Computed values

Calculations on RuAl₂ (space group I4/mmm) with HSEsol yield an average volume per atom of 13.4 A^3/atom. With optB88-vdW, we obtain for YLuZnIn (space group I4̄m2) (remark: doubtful: it includes the strain energy of another functional's geometry) a mixing energy relative to Y₂ZnIn and Lu₂ZnIn in the Fm3̄m structure of 0.126 meV per atom. Calculations on palladium tetrachloride (space group I4₁md) with PBEsol yield a mean density of states in a window of roughly ±0.4 eV centred on EF of 0.779 states/eV per atom and a highest Γ-point phonon frequency of the simulation cell of 349.8 cm^-1. With r2SCAN+rVV10, we obtain for W₂Ni₄Al₃Ge₃ (space group I4/mmm) an average volume per atom of 13.0 A^3/atom. Calculations on Ca₄SOF₄ (space group C2/m) with PBEsol (remark: doubtful) yield a me* of 0.50 m_0. With PET-MAD-S 1.6 (machine-learned potential), we obtain for ordered Sc₀.₄In₀.₂Al₀.₂Ga₀.₂N (space group Cm) an E_form of -1.14 eV per atom. With r2SCAN+rVV10, we obtain for NbMo2 (space group Fd-3m) an E_form of 0.10 eV per atom. Calculations on CdGaAlSSe₃ (space group P1) (ε_biax = +2% in the (001) plane) with r²SCAN yield a lowest optical phonon frequency at Γ (imaginary shown as negative) of 65.86 cm^-1. With HSE06, we obtain for ZrV₃C₄ (space group Pmmm) an average volume per atom of 9.7 A^3/atom. With r2SCAN0, we obtain for Ga₄NP₂As (space group R3m) an average volume per atom of 18.3 A^3/atom. With LDA, we obtain for Au₂CuZn₄ (space group R3̄m) (remark: doubtful: it includes the strain energy of another functional's geometry) an E_form of -0.07 eV per atom. With PBEsol, we obtain for Zr₃N (space group P6₃22) an average volume per atom of 17.7 A^3/atom. Calculations on ordered Ba₀.₅Sr₀.₅Cl₂ (space group R3̄m) with PBEsol yield a bulk modulus B0 of 36 GPa. Calculations on HfRu₂Ge (space group Fm3̄m) with r2SCAN+SOC yield a calculated electronic band gap of 0.00 eV. With r²SCAN, we obtain for ordered CdS₀.₇₅Se₀.₂₅ (space group Cm) an average volume per atom of 26.2 A^3/atom. Calculations on CaLaS₂ (space group R3̄m) with HSE06 (remark: doubtful: it includes the strain energy of another functional's geometry) yield an E_form of -2.28 eV per atom. With LDA, we obtain for ordered Al₁.₅Ga₀.₅NAs (space group Amm2) a mean density of states in a window of roughly ±0.2 eV centred on EF of 0.175 states/eV per atom. Calculations on ordered Sn₀.₅Ge₀.₅S₀.₂₅Te₀.₅Se₀.₂₅ (space group Pm) with rVV10 yield an orientationally averaged effective hole mass (harmonic average) of 0.749 m_0, a modulus of rigidity (Hill average) of 13.05 GPa, an aggregate Young's modulus Y (VRH) of 33.60 GPa, a highest Γ-point phonon frequency of the simulation cell of 235.7 cm^-1, a mixing energy relative to Sn₂Ge₂SSe₃ and Sn₂Ge₂STe₃ in the Pm structure of 16.73 meV per atom and a Poisson's ratio νH in the Hill approximation of 0.287. Calculations on YInN₂ (space group I4̄2d) with HSE06 yield a calculated electronic band gap of 2.38 eV. With r²SCAN, we obtain for Ti₅Re₃ (space group P4/mmm) a mean density of states in a window of roughly ±0.2 eV centred on EF of 1.153 states/eV per atom. Calculations on ScAl₂N₃ (space group P6̄m2) with PBEsol (remark: without LO-TO splitting) yield a highest optical phonon frequency at Γ of 769 cm^-1. With LDA, we obtain for VCuAl₂ (space group P4/mmm) (cell parameters taken from VPtAl₂) a mean density of states in a window of roughly ±0.2 eV centred on EF of 0.458 states/eV per atom and an average vF of 3.615 10⁵ m/s. Calculations on ScTi₂N₃ (space group P3̄m1) with SOGGA yield an average volume per atom of 9.8 A^3/atom. With N12-SX, we obtain for Sr₂As (space group I4/mmm) an average volume per atom of 32.8 A^3/atom.